Computed values

formula  symmetry  case  method  remark  result
amorphous 3:1:1 indium-gallium-zinc oxide  -  In atom (bonded to 5 O and 1 H; to 6 O without the defect; 2.37 Å from the defect) at an O vacancy holding one H (charge -1; as H on metal; the missing O was bonded to 3 In and 1 Ga; nearest metals Ga at 1.4 Å, In at 2.0 Å, In at 2.5 Å, In at 3.6 Å and Ga at 3.9 Å)  DFT (r2SCAN)  not checked against measurements; a learned potential made the glass; metals trap two of the electrons, and in HSE06 such forms are almost never as stable as charge +1; without the cell's charged background, about 0.2 eV higher per unit of positive charge; with the core hole its sign may differ  initial-state In 1s binding-energy shift (relative to its element's mean in the defect-free film) 0.07 eV; initial-state In 1s binding-energy shift (relative to the same atom without the defect) 0.23 eV
F-Si(100) surface (2×1, 1 F on each dimer atom)  -  etch step (*Si)2(*SiF)SnF + HF(g) → (*Si)(*SiF)SnF2 + *SiH (HF breaking the Sn-Si back bond; Sn in place of the reacting Si atom), 1.18 nm² cell  HSE06-D3(BJ)//r²SCAN+rVV10  its k-points omit Γ, so the gap may be too wide  computed gap of the thin slab with its surface states (before the step) 1.84 eV; highest occupied level of the slab (before the step, relative to vacuum) -7.20 eV; lowest unoccupied level of the slab (before the step, relative to vacuum) -5.36 eV; computed gap of the thin slab with its surface states (at the transition state) 1.76 eV; computed gap of the thin slab with its surface states (with the products adsorbed) 1.96 eV
single H2O molecule on pristine free-standing 2D SiO2 (hexagonal bilayer)  -  at the transition state for passing through  r²SCAN+rVV10  -  computed gap between the filled and empty levels at Γ (in a periodic sheet of 84 atoms) 5.55 eV
Al2O3 (amorphous, surface OH: 7.2 nm⁻²)  -  band of the bend of OH bonded to Al (mixed with the Al-O stretch of OH bonded to Al; the higher in wavenumber of 2 such; 2 modes per cell), 1.1 nm² cell  DFT (PBEsol)  such values missed their lab check in r2SCAN+rVV10; one small patch, and a learned potential made the glass  harmonic wavenumber (intensity-weighted mean) 731 cm-1
rutile SnO2  P42/mnm  Re on Sn's site, charge +3, atom: Sn with 6 O at 2.02 to 2.23 Å, 3.2 Å from the defect  r²SCAN ΔSCF  such values missed their lab check, which had only other elements  initial-state part of the Sn 3d shift (relative to the perfect crystal) 1.52 eV
wurtzite gallium(III) nitride  -  migration of the boron interstitial, path: the lowest for long-range travel within one plane, charge +3  DFT (r2SCAN)  a rival form or path lies close; not checked against measurements  lowest principal value of the saddle's elastic dipole less the ground state's orientation average (positive if it expands the crystal) -2.9 eV; middle principal value of the saddle's elastic dipole less the ground state's orientation average (positive if it expands the crystal) -0.5 eV; highest principal value of the saddle's elastic dipole less the ground state's orientation average (positive if it expands the crystal) 8.0 eV
clean Cu(111) surface  -  HfCl4 adsorbed on a full inhibitor layer of pyridine (bound by pyridine → C5H4N* + ½ H2; 4.7 per nm²), less one molecule per cell,, 1.48 nm² cell  rev-vdW-DF2//r²SCAN+rVV10  not checked against measurements; it binds more strongly between the inhibitors  molecular adsorption energy (negative if bound) -0.60 eV
surface reaction CH4(a) → CH3(a) + H(a) on the Si termination of TiSi(210) (unit cell axes b < c < a)  -  -  RPBE//rev-vdW-DF2  -  energy of the transition state relative to the gas-phase reactant 1.42 eV
gas-phase dissociative ionization e⁻ + Ga(Me-amd) → Ga + Me-amd⁺ (rearranged) + 2 e⁻  -  Me-amd: N,N'-dimethylacetamidinato  CCSD(T)//ωB97X-D3(BJ)  not checked against measurements  thermochemical threshold energy at 0 K 11.94 eV
hydrogen interstitial at the Σ5 (210)[001] symmetric tilt GB in RuAl (CsCl structure type)  -  one solute atom per 1.19 nm²  RPBE  not checked against measurements  Rice-Wang change in the work of separation per solute atom (negative if embrittling) (solute at its most stable site on either fracture surface) -0.73 eV
breakdown of CH2C already adsorbed on rhodium (211) into CH2* and adsorbed C  -  -  rev-vdW-DF2  not checked against measurements  reaction energy (each species adsorbed separately) 0.02 eV
monoclinic HfO2(001)/amorphous SiO2 stack  -  O atom (bonded to 1 H at 0.96 Å and 1 Si at 1.64 Å with an angle of 112°; bonded to the added H; 2.0 Å into the amorphous SiO2 from the interface) at interstitial H (charge +1; 2.2 Å into the amorphous SiO2 from the interface) in a stack  HSE06 ΔSCF  atoms' shifts narrowly missed their lab check; one small model of the interface; includes a wider rearrangement of the stack  core-level O 1s binding-energy shift (relative to the same atom without the defect) 0.73 eV
clean W(110) surface  -  Si atom (in SiH; bonded to H, and to 4 W of the surface) of reacted SiH2Cl2 (split into SiH2 (on W) and 2 × Cl (on W)), coverage 0.88 per nm²  PBEsol ΔSCF on r²SCAN+rVV10 geometries  its lab check passed, but had no case like this; other products may be lower  core-level Si 2p3/2 binding energy (from the Fermi level, calibrated to one measured line) 99.51 eV
loss of O from cyclo[CH(O)CHCHCHCHCH](a) to yield C6H6(a) + O(a) on Mo(321)  -  -  harmonic transition-state theory on RPBE//rev-vdW-DF2  -  log10 of the forward rate constant in s⁻¹ (200 °C) 11.7; log10 of the forward rate constant in s⁻¹ (300 °C) 12.0; log10 of the forward rate constant in s⁻¹ (400 °C) 12.3; log10 of the backward rate constant in s⁻¹ (300 °C, per site at unit coverages) -2.2
hydroxylated (-111) face of monoclinic-phase HfO2 bearing 2.3 terminal and 2.3 bridging OH groups per square nanometer  -  surface Hf atom (bonded to 6 O, and to N of the adsorbate; 1.6 Å below the adsorbate-free surface's top heavy atom) beside the adsorbed product of the step (O)2Hf(NMe2)2* + H2O → (O)2Hf(NMe2)(OH)* + HNMe2 (earlier: Hf(NMe2)4 binds at O-H and loses NMe2 as HNMe2, then the grafted group loses NMe2 as HNMe2 to another O-H), coverage 0.76 per nm²  PBEsol ΔSCF on r²SCAN+rVV10 geometries  its lab check passed, but had no case like this; the product may have lower forms; less sure for a transition metal in a compound  core-level Hf 4f7/2 binding-energy shift (relative to the substrate's own line) 0.08 eV
lanthanum-doped HfO2 in the polar Pca2_1 phase, La on 6.25% of cation sites with compensating V_O on 1.56% of O sites  -  (001) film at -2% biaxial strain, one quasi-random Hf30La2O63 cell, single domain, axis 1 the long one and 3 along the polarization as counted from fluorite  r²SCAN+rVV10  not checked against measurements  piezoelectric constant e33 -0.87 C/m²; piezoelectric constant e31 -1.01 C/m²; piezoelectric constant e32 -1.63 C/m²; piezoelectric constant e15 -0.05 C/m²; piezoelectric constant e24 0.74 C/m²
a-In-Zn-O (In:Zn = 2:1) containing an H_i defect  -  mean over samples  DD-PBE0  a learned potential made the glass; not checked against measurements; some of its traps are shallow in r2SCAN, and may ionise in a larger cell  transition level below conduction band (+1/-1, between each charge's most stable site) -0.58 eV
WSSe monolayer stacked on a WSe2 monolayer in the AbA CaC configuration with its Se-W-S planes running upward  -  sites lettered from the bottom, anions in capitals, strained to a common lattice  RPA@PBEsol on r²SCAN+rVV10 geometries  not checked against measurements; sensitive to the layer spacing, which this method didn't relax  energy relative to AbA BcB stacking 0.20 meV per unit cell
reaction CH3I(a) → CH3(a) + I(a) on δ-Ni2Si(100), Ni termination, b < a < c axis convention  -  -  harmonic transition-state theory on r²SCAN+rVV10//rev-vdW-DF2  the same calculation in rev-vdW-DF2 missed its lab check on barriers  log10 of the forward rate constant in s⁻¹ (200 °C) 7.4; log10 of the forward rate constant in s⁻¹ (300 °C) 8.3; log10 of the forward rate constant in s⁻¹ (400 °C) 9.0; log10 of the backward rate constant in s⁻¹ (300 °C, per site at unit coverages) -3.2; log10 of the reaction probability per collision from the gas (300 °C) 0.0
InGaZnO4  P2/m  P on O's site, with its cations ordered, in its lowest form at each charge  DD-r²SCAN  not checked against measurements  lowest principal value of the elastic dipole (positive if it expands the crystal) (charge +1, Fermi level at the valence band top) 8.2 eV; middle principal value of the elastic dipole (positive if it expands the crystal) (charge +1, Fermi level at the valence band top) 16.8 eV; highest principal value of the elastic dipole (positive if it expands the crystal) (charge +1, Fermi level at the valence band top) 32.5 eV
pristine (010) facet of Pnma NiSi (smallest lattice constant b)  -  C atom (bonded to 3 H and C) of intact adsorbed EtCOOH, coverage 0.89 per nm²  PBEsol ΔSCF on r²SCAN+rVV10 geometries  its lab check passed, but had no case like this; the thin slab distorts; the surface is metastable, as it has a lower form; at best metastable, as a reacted form is lower; a bond of the surface opens  core-level C 1s binding energy (from the Fermi level, calibrated to one measured line) 284.39 eV
amorphous Al2O3 on amorphous In3GaZn2O8  -  O atom (bonded to 2 Al at 1.72 to 1.83 Å and 1 Zn at 1.92 Å; 0.6 Å into the amorphous Al2O3 from the interface) in a stack  hybrid DFT (HSE06)  one small model of the interface  intrinsic-atomic-orbital (IAO) charge of O (ground state) -1.04 e
a free-standing (111) film of 2 cation layers cut from polar orthorhombic (Pca21) Hf0.5Zr0.5O2  -  polar axis c, Hf and Zr in alternate planes, bare  r²SCAN+rVV10  not checked against measurements; the k-mesh can miss a band edge  electron affinity (from the bulk band edge, polarization's positive face) 2.31 eV; electron affinity (from the bulk band edge, polarization's negative face) 3.07 eV
aqueous C6H20N4²⁺  -  singlet, protonated at amine N ×2; ligand, in any protonation state: triethylenetetramine  ωB97M-V/SMD//B3LYP-D4 with 12 explicit outer waters  -  mean total intrinsic atomic orbital charge on the outer waters 0.11 e
lone iridium adatom on suspended monolayer graphene with a subnanometre one-ring pore (six C atoms removed) whose 6 edge atoms are each capped by one fluorine atom  -  -  r²SCAN+rVV10  this method missed its lab check; the highest hop lies on one face, not in the crossing  energy relative to the free atom (at the transition state for passing through) -0.33 eV; energy relative to bulk Ir (at the transition state for passing through) 7.25 eV; energy relative to an adatom on the pristine sheet (at the transition state for passing through) 0.86 eV
Al(CH3CH(CH2)CH3)2F adsorbed on Al-terminated Al3Ta(110)  -  -  rev-vdW-DF2  -  shortest bond from adsorbate Al to surface Al 2.63 Å; shortest bond from adsorbate Al to surface Ta 2.81 Å; shortest bond from adsorbate C to surface Al 2.19 Å; shortest bond from adsorbate F to surface Al 1.87 Å; longest Al-C bond length within the adsorbate 2.32 Å; longest C-C bond length within the adsorbate 1.54 Å
Bi impurity at the Σ9 (221)[1-10] symmetric tilt grain boundary in face-centered cubic Au  -  one solute atom per 0.77 nm²  DFT (r2SCAN)  only its sign was checked against measurements  Rice-Wang change in the work of separation per solute atom (negative if embrittling) (solute at its most stable site on either fracture surface) -1.04 eV; change in the work of separation per area (solute at its most stable site on either fracture surface) -0.22 J/m²
Pt(111) with adsorbed cyclo-C(CH2)CHCHCHCH  -  -  optB88-vdW//rev-vdW-DF2  the same calculation in rev-vdW-DF2 missed its lab check on binding energies  harmonic free energy of adsorption at 10 Pa (200 °C) -1.70 eV; harmonic free energy of adsorption at 10 Pa (300 °C) -1.40 eV; harmonic free energy of adsorption at 10 Pa (400 °C) -1.11 eV
step in which adsorbed RuF5 and adsorbed Si react to give adsorbed RuF4 and adsorbed SiF on Ru(0001)  -  -  RPBE//rev-vdW-DF2  -  activation barrier from the separately adsorbed reactants 0.47 eV
wurtzite aluminum nitride  -  tungsten dopant on an aluminum site (WAl), in its lowest form at each charge  DFT (r2SCAN)  not checked against measurements  lowest principal value of the elastic dipole (positive if it expands the crystal) (charge +1, Fermi level at the valence band top) 6.7 eV; middle principal value of the elastic dipole (positive if it expands the crystal) (charge +1, Fermi level at the valence band top) 6.7 eV; highest principal value of the elastic dipole (positive if it expands the crystal) (charge +1, Fermi level at the valence band top) 8.5 eV
interstitial H in amorphous Ga-Zn oxide (Ga:Zn = 1:5)  -  charge 0, with H bonded to Zn at 1.67 Å, Zn at 1.78 Å, and 2.46 Å from the nearest O  DFT (r2SCAN)  a learned potential made the glass  Bader charge of H -0.32 e
aqueous conversion of [Y(NH3)(OH)(H2O)6]²⁺ (dodecahedral, singlet) to [Y(NH3)(OH)(H2O)4]²⁺ (octahedral, singlet)  -  balanced by liquid water  ωB97M-V/SMD//B3LYP-D4 with no outer waters  not checked against measurements  standard Gibbs energy change at 25 °C 5.9 kJ/mol